DFT results

Compound; Symmetry; Method; Remark; Result
hexagonal SnPt2Gd; P63/mmc; r²SCAN; -; "volume-normalized absorption cross section of a small nanosphere in water (400–700 nm) 20 μm²/μm³; volume-normalized absorption cross section of a small nanosphere in water (700–1350 nm) 6.7 μm²/μm³"
hexagonal MnBaSe3; P63/mmc; r²SCAN+rVV10; -; "relative change in magnetic moment per unit volumetric strain, (dM/M)/(dV/V) 0.39; bulk modulus −V(∂P/∂V) 44.7 GPa"
orthorhombic RhNi14Fe; Amm2; r²SCAN; -; formation energy per atom 0.0 eV/atom
orthorhombic AlPd6Mg5; Immm; r²SCAN; -; "4d orbital population per Pd atom (occupied states) 9.6; centroid of the occupied Pd 4d PDOS (E_F = 0) -3.38 eV; 3p orbital population per Al atom (occupied states) 2.6; centroid of the occupied Al 3p PDOS (E_F = 0) -3.42 eV"
Cs3PmBi2Te6; C2/m; r²SCAN+rVV10 shifted to the HSE06 gap; 4f levels left out; "calculated absorption threshold measured from the band-gap energy 0.17 eV; optical absorption edge at 10 μm⁻¹ (direct transitions only) 2.53 eV; α_dir(589 nm) 0.00 per μm; ideal solar cell efficiency for a 0.5 μm thick absorber with direct absorption only 12.3 %"
hexagonal Sn2Al4La3; P-62m; r²SCAN; -; "nearest-neighbour Al–Al distance 2.84 Å; minimum La–Al interatomic distance 2.99 Å; minimum Al–Sn interatomic distance 3.04 Å"
tetragonal Ga6CuCa; P4/mmm; r²SCAN; -; "volume-normalized absorption cross section of a small nanosphere in water (400–700 nm) 10 μm²/μm³; volume-normalized absorption cross section of a small nanosphere in water (700–1350 nm) 4.6 μm²/μm³"
orthorhombic Ni4Zr3Ge2Si2; Immm; r²SCAN; -; "stiffness coefficient c44 106 GPa; stiffness coefficient c55 102 GPa; stiffness coefficient c66 131 GPa"